DFT results

Calculations on FeHfBr6 (C2/c, No. 15) with r2SCAN+U+rVV10 yield a principal EFG component Vzz at the Fe site of 20.0 ×10²¹ V/m², an EFG asymmetry parameter η at the Fe site of 0.09, a principal EFG component Vzz at the Hf site of 1.62 ×10²¹ V/m², an EFG asymmetry parameter η at the Hf site of 0.50, a modulus of the hafnium nuclear quadrupole coupling e²Qq/h of 132 MHz and a highest Hf NQR frequency of 27.5 MHz.
Calculations on KBaYSi2O7 (P2_1/c, No. 14) with r2SCAN shifted to the HSE06 gap yield a RI (λ = 589 nm, ⊥ ab plane) of 1.69, a n (E ∥ b, λ = 589 nm) of 1.71 and a real part of the refractive index for E ∥ a at 589 nm of 1.71.
With r2SCAN+rVV10, we obtain for TaSb3S8 (R-3m, No. 166) a shear elastic modulus of 20.6 GPa, an E-modulus of 51.8 GPa, a Poisson's ratio ν of 0.25, a crystal density of 4.70 g/cm³, a hydrostatic bulk modulus of 26.6 GPa and a Ranganathan–Ostoja-Starzewski anisotropy index of 4.9.
Calculations on Rb3AgS2 (R-3c, No. 167) with r2SCAN+rVV10 yield a conduction-band effective mass of 0.44 m₀.